Calculated properties

compound  symmetry  theory  zz component of the Rb electric-field-gradient tensor in its principal axis system [×10²¹ V/m²]  electric field gradient asymmetry η at the rubidium nucleus  Rb quadrupolar coupling magnitude [MHz]  maximum rubidium nuclear quadrupole resonance (NQR) frequency [MHz]  zz component of the S electric-field-gradient tensor in its principal axis system [×10²¹ V/m²]  electric field gradient asymmetry η at the sulfur nucleus
RbAu(SO4)2  P-1  r²SCAN  -1.93  0.08  6.23  3.12  -5.51  0.80